DFT results

Q: What does scalar-relativistic CCSD(T) give for an isolated pair of neutral Be and Cr atoms (lowest electronic state found, head-on collision, by centre-of-mass energy) (remark: not checked against measurements)?
A: The distance of closest approach (at 1000 eV) is 0.2865 Å and the distance of closest approach (at 3000 eV) is 0.1685 Å.

Task: estimate the transition-state theory on HSE06-D3(BJ)//r²SCAN+rVV10 (no better than guessing on published processes) result for the initial uptake of HfCl4 after the inhibitor acetic acid (100 Pa; a full layer wherever it stays) on (2×1)-reconstructed Si(100) with each dimer atom capped by a single H compared with amorphous SiO2 bearing 4.1 OH/nm² (precursor pressure of 10 Pa) (remark: r2SCAN+rVV10 missed its lab check on sticking probabilities; first steps on ideal surfaces, not a film's selectivity; one patch of a glass that a learned potential made; the limits are for a further step that takes 1 s or no time; the slab has a lower form; this approach missed its lab check on selectivity; uptake on SiO2 may be too low).
Answer: lower limit of log10 of the uptake rate on H-terminated Si over that on SiO2 (150 °C) -16.5, lower limit of log10 of the uptake rate on H-terminated Si over that on SiO2 (250 °C) -10.3, upper limit of log10 of the uptake rate on H-terminated Si over that on SiO2 (150 °C) -7.1 and upper limit of log10 of the uptake rate on H-terminated Si over that on SiO2 (250 °C) -5.7

Q: What does ωB97M(2)//PBE0-D3(BJ) give for the gas-phase reaction Hf(MeCp)2Me(OMe) + H2O → Hf(MeCp)2(OH)(OMe) + CH4 (remark: not checked against measurements)?
A: The reaction enthalpy at 298 K is -143.9 kJ/mol.

Q: What does HSE give for Pt on Ga's site in beta-Ga2O3 [C2/m] (on the Ga site with 6 O neighbours at a mean 2.00 Å, net spin 0 μB at charge +1 and 1 μB at charge 0) (remark: from an extrapolated curve; such barriers missed their lab check, and real ones can be far lower)?
A: The Marcus capture barrier (electron capture at charge +1) is 0.12 eV.

Q: What does HSE06-D3(BJ)//r²SCAN+rVV10 give for the reaction N-H* + AlHMe2 → N-AlHMe* + CH4 (AlHMe2 = hydridodimethylaluminium) on a-Si3N4 with an areal density of 4.3 per nm² for NH2 and 4.3 per nm² for NH (surface cell area 1.16 nm²) (remark: not checked against measurements; its edge-sharing tetrahedra may be unusually reactive; one patch of a glass that a learned potential made; the slab has a lower form)?
A: The reaction energy (from the separated reactants to the adsorbed products) is -2.28 eV, the reaction energy (from the separated reactants to the separated products) is -2.07 eV and the desorption energy of the gaseous product is 0.22 eV.

Task: estimate the RPBE//r²SCAN+rVV10 result for 1-hexyne adsorbed on bare Cu(111) (0.88 nm² cell) (remark: not checked against measurements).
Answer: molecular adsorption energy (negative if bound) -0.19 eV

Q: What does B3LYP-D4/C-PCM give for the second intermediate in the aqueous cleavage of the Ge-F bond of Ge(OH)3-F by H2O2 (keeping its O-O bond) (3 further explicit waters, etchant at 1 mol/L, associative path; at this point: adduct)?
A: The Ge-F distance (bond to the leaving group) is 1.848 Å.

Q: What does LAK + Landauer transport give for asymmetric coincidence-site-lattice GB in bcc Mo, Σ = 75, 52.2°, (3 -4 0)/(2 -11 10), with N interstitial (site ranked 2 of 147 by stability with a machine-learned interatomic potential (1 = most stable), 0.67 solute atoms/nm²) (remark: the same calculation in r2SCAN missed its lab check on pure metals' clean boundaries)?
A: The specific resistance added to the clean boundary's is 0.025 fΩ m², the specific resistance is 1.02 fΩ m², the mean electron reflection probability (incident from the (3 -4 0) grain) is 54.1 %, the mean electron reflection probability (incident from the (2 -11 10) grain) is 53.4 % and the Landauer conductance per area is 0.5254 ×10¹⁵ S/m².

Task: estimate the r²SCAN result for an isolated 2.41 nm thick (100) slab of CoSi [P2_13] (44 atomic layers thick, both Co/Si surface layers 0.87 Å above the subsurface Co/Si layer as cut) (remark: not checked against measurements; magnetic here, unlike the bulk, perhaps spuriously).
Answer: excess energy over the bulk crystal (0 K) 0.111 eV/atom and excess energy per nominal surface area (0 K) 2.04 J/m²

Task: estimate the PBEsol ΔSCF on r²SCAN+rVV10 geometries result for a C atom (in C12H33N4Zr; bonded to 3 H and N; one of 4 alike) of reacted Zr(NEtMe)4 (turned into C12H33N4Zr (with H from the slab, on O)) on α-quartz SiO2(0001) with 9.7 geminal silanols per nm² (coverage 0.70 per nm²) (remark: its lab check passed, but had no case like this; other products may be lower).
Answer: core-level C 1s binding energy (from the vacuum level of the adsorbate-free surface, calibrated to one measured line) 290.64 eV

Q: What does r²SCAN give for an O atom (bonded to 1 In and 2 Ga; 3.76 Å from the defect) at interstitial H (charge -1; as a hydroxyl; nearest metals In at 2.6 Å, Ga at 2.6 Å, Ga at 3.1 Å, In at 3.3 Å and Ga at 3.4 Å) in amorphous InGaZnO4 with a low mass density of 5.53 g cm⁻³ (remark: such values missed their lab check; a learned potential made the glass; metals trap two of the electrons, and in HSE06 such forms are almost never as stable as charge +1; the sign means little, as η is near 1)?
A: The quadrupole coupling C_Q of ¹⁷O is -5.22 MHz and the field-gradient asymmetry η is 0.90.

Q: What does rev-vdW-DF2 give for Si2H6 adspecies on the Si termination of CoSi2(111) (remark: this method missed its lab check; an adsorbed state has a lower form, perhaps behind a barrier)?
A: The adsorption energy (negative if bound) is -0.35 eV and the formation energy (against SiH4(g) and H2(g)) is -0.24 eV.

Q: What does LAK on r²SCAN geometries give for a Zn atom (bonded to 4 O; 3.36 Å from the defect) at an O vacancy holding two H (charge 0; as two H on metals; the missing O was bonded to 1 Ga and 3 Zn; nearest metals Zn at 2.0 Å, Zn at 2.1 Å, Ga at 2.6 Å, Zn at 2.8 Å and Zn at 3.3 Å) in amorphous indium gallium zinc oxide with an atomic ratio of In:Ga:Zn = 1:3:6 (remark: such values missed their lab check; a learned potential made the glass)?
A: The quadrupole coupling C_Q of ⁶⁷Zn is -42.8 MHz.

Q: What does r²SCAN give for an O atom (bonded to 3 Ga; to 2 Ga without the defect; 2.97 Å from the defect) at an O vacancy (charge 0; the missing O was bonded to 3 Ga; nearest metals Ga at 1.4 Å, Ga at 1.5 Å, Ga at 2.1 Å, Ga at 3.2 Å and Ga at 3.3 Å) in amorphous Ga-Zn oxide (Ga:Zn = 5:1) (remark: such values missed their lab check; a learned potential made the glass)?
A: The quadrupole coupling C_Q of ¹⁷O is 6.15 MHz and the field-gradient asymmetry η is 0.16.

Task: estimate the r²SCAN+rVV10//rev-vdW-DF2 result for the reaction SiHI2* → SiHI* + I* on Si-terminated TiSi(210) (axes b < c < a) (remark: the same calculation in rev-vdW-DF2 missed its lab check; a bond is so stretched that an adsorbate may be little more than its pieces; the path may not begin at the reactant's pose).
Answer: activation barrier from the adsorbed reactant 0.07 eV

Q: What does r²SCAN+rVV10 give for the band of the symmetric Si-C stretch of CH3 bonded to Si (one mode per cell) at the reacting site after the step O-H* + SiMe3(NMe2) → O-SiMe3* + HNMe2 on hydroxylated (0001) face of wurtzite-phase ZnO with bridging OH at an areal density of 5.6 nm⁻² (1.1 nm² surface cell) (remark: such values missed their lab check in r2SCAN+rVV10; the slab has an unscreened polarization field; the product may have lower forms)?
A: The harmonic wavenumber is 609 cm-1 and the harmonic wavenumber with D in place of H is 539 cm-1.